Simulation summary

heavily zinc-doped 3C-SiC (F-43m, doping concentration 1.5×10²¹ cm⁻³, 3.12% Si-site substitution), periodic dopants in charge state q = 0, undoped lattice parameters from r2SCAN, w/o SOC
functional: LAK on r²SCAN geometries
remark: not checked against measurements; its carriers are neither clearly free nor bound; the valence band edge is ill-defined
computed mean energy of the lowest minority-spin impurity band in the gap above the valence band edge: 0.20 eV
computed E<sub>IB</sub>,bottom − E<sub>V</sub> for the lowest minority-spin impurity band in the gap: 0.00 eV
computed top of the lowest impurity band in the minority-spin channel in the band gap, measured from the valence band maximum: 0.66 eV
filling of the lowest minority-spin impurity-derived band between the VBM and CBM: 92 %
Zn-projected weight of the lowest spin-minority gap impurity band: 19 %
neighbor-atom character around Zn of the lowest in-gap impurity band in the minority-spin channel: 42 %

4H-SiC:V (P63mc, [V] = 1.3×10²¹ cm⁻³, 2.78% of C sites), periodic array of neutral dopants, hexagonal site beside 4 Si, at the undoped r2SCAN lattice, site symmetry m, no SOC
functional: LAK on r²SCAN geometries
remark: not checked against measurements; another form is close in energy, and other methods may prefer it
computed mean energy of the lowest minority-spin impurity band in the gap above the valence band edge: 0.66 eV
computed E<sub>IB</sub>,bottom − E<sub>V</sub> for the lowest minority-spin impurity band in the gap: 0.58 eV
computed top of the lowest impurity band in the minority-spin channel in the band gap, measured from the valence band maximum: 0.72 eV
filling of the lowest minority-spin impurity-derived band between the VBM and CBM: 100 %
V-projected weight of the lowest spin-minority gap impurity band: 44 %
neighbor-atom character around V of the lowest in-gap impurity band in the minority-spin channel: 24 %

heavily beryllium-doped 3C-SiC (F-43m, doping concentration 1.5×10²¹ cm⁻³, 3.12% C-site substitution), non-SOC calculation, ordered array of charge-neutral dopants, undoped r2SCAN cell parameters, dopant point group -42m
functional: LAK on r²SCAN geometries
remark: not checked against measurements; another form is close in energy, and other methods may prefer it; the valence band edge is ill-defined
computed mean energy of the lowest minority-spin impurity band in the gap above the valence band edge: 0.85 eV
computed E<sub>IB</sub>,bottom − E<sub>V</sub> for the lowest minority-spin impurity band in the gap: 0.58 eV
computed top of the lowest impurity band in the minority-spin channel in the band gap, measured from the valence band maximum: 1.10 eV
filling of the lowest minority-spin impurity-derived band between the VBM and CBM: 100 %
Be-projected weight of the lowest spin-minority gap impurity band: 25 %
neighbor-atom character around Be of the lowest in-gap impurity band in the minority-spin channel: 28 %